paratellurite (tellurium dioxide), Nb(Te) center by r2SCAN with HSE06 band edges (remark: further charges may be stable) -> E(+1/−1) - E_VBM 2.98 eV, E_CBM - E(+1/−1) 1.18 eV
NaCl-type gallium nitride, (100) slab, outermost layer GaN, subsurface GaN by r2SCAN -> bulk CBM minus lowest unoccupied surface-state energy 0.48 eV, azimuthally averaged tensile surface stress 4.3 N/m
rutile GeO2 (space group P42/mnm), Ge vacancy by HSE06 (remark: v_Ge(-4) may not be converged; v_Ge can rearrange into a lower defect) -> E(−3/−4) - E_VBM 2.03 eV, E_CBM - E(−3/−4) 1.71 eV
Ti0.7Mn2.3AlC (space group Pm-3m, cubic), disordered solid solution by r2SCAN -> cell volume per atom 12.9 Å^3/atom
C9H5N3 (space group P2_1/c, monoclinic), O(N) center, at (0.27, 0.08, 0.11) on a 4e lattice site by r2SCAN+rVV10 with HSE06 band edges (remark: further charges may be stable) -> E(+1/0) - E_VBM 1.25 eV, E_CBM - E(+1/0) 1.88 eV
PdTiO4 (space group I4_1md, tetragonal), N(O) center, Wyck. 8b, frac. coords. 0 0.31 0.99 by r2SCAN with HSE06 band edges -> E(+1/0) - E_VBM 0.63 eV, E_CBM - E(+1/0) 1.52 eV, E(0/−1) - E_VBM 2.11 eV, E_CBM - E(0/−1) 0.05 eV
IrV3O9 (space group C2/c, monoclinic), C(O) center, 8f lattice site located at 0.1, 0.39, 0.91 by r2SCAN with HSE06 band edges (remark: further charges may be stable) -> E(+2/+1) - E_VBM 0.10 eV, E_CBM - E(+2/+1) 1.56 eV, E(+1/0) - E_VBM 0.82 eV, E_CBM - E(+1/0) 0.84 eV
Ba2BiInS5 (space group Cmc2_1, orthorhombic), v(S) center, 4a position with (x, y, z) = (0, 0.5, 0.91) by HSE06 (remark: further charges may be stable) -> E(+2/0) - E_VBM 1.20 eV, E_CBM - E(+2/0) 1.07 eV
Ge5Te4S (space group Imm2, orthorhombic), (010) slab, outermost layer Te, subsurface Ge, from the bulk band edges by r2SCAN+rVV10 -> VBM depth below vacuum 4.41 eV
SnO (space group Pmn21), (130) surface, ending in SnO over SnO by r2SCAN+rVV10 -> azimuthally averaged tensile surface stress 0.4 N/m
Cd2B2O5 (space group P-1), Si on B's site, site 2i at 0.33 0.33 0.66 by HSE06 -> E(+1/−1) - E_VBM 4.04 eV, E_CBM - E(+1/−1) 0.31 eV
diamond-cubic Ge (space group Fd-3m), Sb on Ge's site next to Si on Ge's site by HSE06 (remark: shallow levels aren't counted) -> charge state stable across the entire band gap 1 e